Calculations on a (100)-oriented surface of Ag2F8PdSn (P-1, #2) (terminated by Ag over F) with r2SCAN meta-GGA yield a calculated E_gap at the surface of 1.33 eV.
Calculations on a (010)-oriented surface of FeMoO4 (ferrous molybdate) (P2/c, #13) (terminated by 2 O over Mo) with r2SCAN+U yield a surface energy of 0.58 J/m^2.
With r2SCAN with HSE06 band edges, we obtain for an aluminum atom occupying a zirconium lattice site (Al_Zr) in O12Y4Zr3 (P-1, #2) (site 1a at 0 0 0) (remark: further charges may be stable) a zero-phonon energy for electron capture at a centre of charge 0 of 4.55 eV, a lattice relaxation energy for electron capture by the 0 charge state of 1.30 eV, an avg. phonon energy (e⁻ capture at q = 0) of 59 meV, a lower-bound Huang-Rhys factor for capture of an electron by the defect with charge 0 of 22.1, a classical activation energy for non-radiative electron capture by a centre of charge 0 of 2.03 eV and a peak emission energy Eem for electron capture at charge 0 (if radiative) of 3.25 eV.
Calculations on As2BaSrZn (Cmc2_1, #36) with r2SCAN+rVV10 yield a calculated energy gap of 0.82 eV.
With HSE06 hybrid DFT, we obtain for an iron atom occupying a titanium lattice site (Fe_Ti) in anatase titanium(IV) oxide (I4_1/amd, #141) an emission linewidth at 300 K for electron capture by the 0 charge state of 0.74 eV.
With RPA+ on HSE06's orbitals, we obtain for Cl migration by the interstitial mechanism in LaAlO3 (rhombohedral, charge -1) (remark: The lowest form's or the saddle's largest moves, in the smaller cell and then in HSE06, add up to over 0.8 Å, so HSE06's value is less sure; this method missed its lab check) a 3D migration barrier of 1.04 eV.
Calculations on a vanadium vacancy defect (Va_V) in Ag2BaMgO8V2 (P-3, #147) (in equilibrium with the phases into which the crystal would decompose) with r2SCAN with HSE06 band edges yield a defect formation energy at the valence band maximum (q = 0) of 5.42 eV, a defect formation energy at the valence band maximum (q = -1) of 7.39 eV, a defect formation energy at the valence band maximum (q = -2) of 9.62 eV, a defect formation energy at the valence band maximum (q = -3) of 12.01 eV, a defect formation energy at the valence band maximum (q = -4) of 14.96 eV and a defect formation energy at the valence band maximum (q = -5) of 18.96 eV.
Calculations on a lanthanum–yttrium defect pair (La_Hf–Y_Hf) in ferroelectric orthorhombic hafnium(IV) oxide with r2SCAN meta-GGA (remark: the host may rearrange around La_Hf–Y_Hf(+1); the host may rearrange around La_Hf(+1)) yield a complex binding energy for La_Hf• + Y_Hf× -> (La_Hf-Y_Hf)• (isolated defects minus complex) of 0.21 eV.
Calculations on a (01-15)-oriented surface of Hf2Ru3Sb2 (R3m, #160) (terminated by Hf over Ru and Sb, from the bulk band edges) with HSE06 hybrid DFT yield an electron affinity χ of 2.38 eV.
With r2SCAN meta-GGA, we obtain for a (101)-oriented surface of β-tin difluoride (terminated by Sn over F) an isotropic part of the surface stress tensor (positive for tension) of 0.2 N/m.
With r2SCAN with HSE06 band edges, we obtain for a nitrogen atom occupying an oxygen lattice site (N_O) in O4PdTi (I4_1md, #109) (site 8b at 0 0.31 0.99) a number of unpaired electrons in the +1 charge state of 0.00, a number of unpaired electrons in the 0 charge state of 1 and a number of unpaired electrons in the -1 charge state of 0.00.
Calculations on a germanium atom occupying a phosphorus lattice site (Ge_P) in orthorhombic silicon monophosphide (Cmc2_1, #36) (site 4a at 0 0.0 0.64, in the growth that favours it most) with r2SCAN+rVV10 with HSE06 band edges yield a defect formation energy at the valence band maximum (q = +1) of 1.80 eV, a defect formation energy at the valence band maximum (q = 0) of 1.41 eV and a defect formation energy at the valence band maximum (q = -1) of 1.94 eV.
With HSE06 hybrid DFT, we obtain for a (011)-oriented surface of CuRhS4Sn (Imma, #74) (terminated by Cu over 4 S, from the bulk band edges) a valence band maximum below the vacuum level of 6.75 eV.
Calculations on a random alloy of ZnGexSi1−xAs2 (x = 0.357) (I-42d, #122) with r2SCAN meta-GGA yield a mean Ge–As NN distance of 2.43 angstrom and a mean Si–As NN distance of 2.37 angstrom.
With r2SCAN meta-GGA, we obtain for the (021) surface of Rh6GaAl5 (Cmmm) (ending in half a plane of Ga over Rh) an isotropic part of the surface stress tensor (positive for tension) of 2.0 N/m.
Calculations on a (10-10)-oriented surface of Al2Pd3Sr (P6/mmm, #191) (terminated by a half layer of SrPd over Al) with r2SCAN meta-GGA yield an outward relaxation of surface Sr atoms relative to the slab center of -0.20 angstrom and an outward relaxation of surface Pd atoms relative to the slab center of -0.14 angstrom.
With HSE06 hybrid DFT, we obtain for the chlorine self-interstitial (Cl_i) in double perovskite Cl6Cs2ErNa (remark: 4f levels left out) a (0/1+) thermodynamic transition level above the valence band edge of 1.57 eV, a (0/1+) thermodynamic transition level below the conduction band edge of 5.14 eV, a (1-/0) thermodynamic transition level above the valence band edge of 1.94 eV and a (1-/0) thermodynamic transition level below the conduction band edge of 4.78 eV.
With HSE06 hybrid DFT, we obtain for a (10-10)-oriented surface of SrB12H12 (strontium closo-dodecaborate) (P31c, #159) (terminated by H over a half layer of H, BH and BH, from the bulk band edges) an electron affinity χ of 1.43 eV.
With RPA+ on r2SCAN's orbitals, we obtain for Na migration by the interstitial mechanism in Ge (diamond-cubic, charge +1) a 3D migration barrier of 0.96 eV.
Calculations on the (001) surface of CdZn4Se5 (I-4m2) (ending in half a plane of Zn over Se and Cd, from the bulk band edges) with r2SCAN meta-GGA yield an electron affinity χ of 3.97 eV.
Calculations on a sodium–vacancy defect pair (Na_Cu–Vac_Cu) in cuprite red copper oxide with HSE06 hybrid DFT yield a complex binding energy for Fermi level in the middle of the gap (isolated defects minus complex) of 0.89 eV and a complex binding energy for Fermi level at the conduction band minimum (isolated defects minus complex) of 0.89 eV.
With r2SCAN meta-GGA, we obtain for the (010) surface of MnPd3Pt2 (Cmmm) (ending in PdPt over MnPd) a local magnetic moment of the topmost Mn atoms of 4.11 Bohr magnetons.
Calculations on antisite aluminum on the gallium sublattice (Al_Ga) in AlGaTe3 (Cc, #9) (in the growth that favours it most) with r2SCAN+rVV10 with HSE06 band edges yield a defect formation energy E^f for a mid-gap Fermi level of 0.00 eV.
With r2SCAN with HSE06 band edges, we obtain for antisite aluminum on the gallium sublattice (Al_Ga) in AlGaP2 (R3m, #160) (in the growth that favours it most) a defect formation energy at the valence band maximum (q = 0) of 0.00 eV.